First-principles data

- cubic CeAg4Bi (space group F-43m, no. 216): DFT (r2SCAN) formation energy -0.2 eV per atom
- orthorhombic SrEuSn2O6 (space group Cmmm, no. 65): DFT (r2SCAN) density 7.11 g/cm³, energy above competing phases 46 meV/atom, cohesive energy 5.20 eV/atom, states at Fermi level 0.34 per eV per atom
- orthorhombic GdIr4Zn (space group Cmmm, no. 65): DFT (r2SCAN) volume 17 Å³ per atom
- Cs2LiBiF6 (space group Fm-3m): DFT (r2SCAN) shear modulus 13 GPa, Young's modulus 36 GPa
- orthorhombic AlOBr (space group Pmmn, no. 59): r2SCAN+D4 net magnetic moment 0.0 μB per atom
- tetragonal Rb2PdBr5 (space group I4/mmm, no. 139): HSEsol computed least direct gap 1.13 eV, density 4.06 g/cm³, energy above competing phases 17 meV/atom
- trigonal Ti3NbAl2 (space group P-3m1, no. 164): DFT-PBE volume 17 Å³ per atom
- ThOsIrBeSi (space group P21/m), no spin: DFT (r2SCAN) density 13.18 g/cm³, cohesive energy 6.71 eV/atom, states at Fermi level 0.66 per eV per atom